Simulation summary

Q: What does r2SCAN give for an O atom (bonded to 1 Ga and 2 Zn at 1.87 to 1.91 Å) in amorphous InGaZnO4 of low density (5.24 g/cm³) (defect-free, quenched sample 4) (remark: such values missed their lab check; a learned potential made the glass)?
A: The C_Q(¹⁷O) is 5.06 MHz and the electric field gradient asymmetry parameter is 0.04.

Q: What does HSE06 (relaxed in HSE06) + transition-state theory with r²SCAN prefactors give for a H$_{2}$_i molecule in a-In-Ga-Zn-O at an In:Ga:Zn atomic ratio of 2:1:1 (mean over sites beside voids) (remark: a learned potential made the glass; not checked against measurements)?
A: The log10 of the rate per second for H$_{2}$ converting to one H on a metal site and a hydroxyl, lowest-barrier path, charge 0, at 100 °C is 5.9, the log10 of the rate per second for H$_{2}$ converting to one H on a metal site and a hydroxyl, lowest-barrier path, charge 0, at 250 °C is 7.6 and the log10 of the rate per second for H$_{2}$ converting to one H on a metal site and a hydroxyl, lowest-barrier path, charge 0, at 400 °C is 8.6.

Task: estimate the ωB97M-V//PBE0-D3(BJ) result for the gas-phase reaction Zr(OMe)3(OiPr) → Zr(OH)(OMe)3 + propene (remark: not checked against measurements).
Answer: reaction enthalpy ΔH$_{r}$ at T = 298 K 66.9 kJ mol⁻¹, reaction free energy at 298 K and 1 bar 10 kJ mol⁻¹, reaction free energy at 500 K and 1 bar -31 kJ mol⁻¹ and reaction free energy at 700 K and 1 bar -71 kJ mol⁻¹

Task: estimate the rev-vdW-DF2//r²SCAN+rVV10 result for the reaction O-H* + MoO2Br2 → O-MoOBr2(OH)* on TiN(111) with θ(O) = 1 at the next N sites and θ(H) = 1/3 on top of the O (in-plane cell area 0.93 nm²) (remark: r2SCAN+rVV10 missed its lab check on barriers).
Answer: energy of the transition state with respect to the separated reactants -0.92 eV

Task: estimate the transition-state theory on r²SCAN+rVV10 (no better than guessing on published processes) result for the initial uptake of tetrakis(dimethylamido)hafnium after the inhibitor 3-hexyne (100 Pa; a full layer wherever it stays) on W(110) (clean) vs. a-HfO$_{2}$ (6.7 OH nm⁻²) (under 10 Pa of precursor) (remark: this method missed its lab check on sticking probabilities; first steps on ideal surfaces, not a film's selectivity; one patch of a glass that a learned potential made; this approach missed its lab check on selectivity; uptake on W(110) is rough).
Answer: log10(R_W(110)/R_HfO$_{2}$) for uptake at 150 °C -22.1, log10(R_W(110)/R_HfO$_{2}$) for uptake at 250 °C -19.9 and log10(R_W(110)/R_HfO$_{2}$) for uptake at 350 °C -18.4

Q: What does PBEsol on HSE06 geometries give for the Mg$_{\mathrm{Si}}$–O$_{\mathrm{N}}$ complex in beta-Si$_{3}$N$_{4}$ in P6$_{3}$/m (charge +1, spin 1, on the N site with 3 Si at a mean 1.74 Å, about C1 symmetry, nucleus: Si with 4 N at 1.71 to 1.74 Å, 4.12 Å from the atom with the most spin) (remark: the isotropic part lacks core polarization)?
A: The isotropic hyperfine interaction with the ²⁹Si nucleus is 6.74 MHz and the axial spin-dipolar term b of the ²⁹Si A-tensor (A∥ = a$_{iso}$ + 2b) is 0.10 MHz.

Task: estimate the r²SCAN+rVV10 result for the reaction MoO2(acac)2 → C10H13MoO6* + H* (by C-H scission; MoO2(acac)2 = bis(acetylacetonato)dioxomolybdenum) at a full inhibitor layer of bis(dimethylamino)dimethylsilane (bound by SiMe2(NMe2)2 → SiC6H17N2* + ½ H2; 2.0 per nm²) on pristine Mo(110) (in-plane cell area 1.54 nm²) (remark: the inhibitors move aside, over an unknown barrier).
Answer: Bader atomic charge of the Mo atom taking part in the reaction, at the transition state 0.17 e, Bader atomic charge of the C atom taking part in the reaction, at the transition state -0.16 e and Bader atomic charge of the H atom taking part in the reaction, at the transition state -0.19 e

Task: estimate the TASK on r²SCAN geometries result for crystalline silicon (Fd-3m) with 3.9×10²⁰ cm⁻³ of tellurium impurities occupying 0.781% of the lattice sites (periodically repeated neutral dopants, lattice constants fixed at the undoped r2SCAN values, no SOC) (remark: the same calculation in HSE06 missed its lab check).
Answer: computed bandgap shift upon doping, measured between the host-like band edges -0.098 eV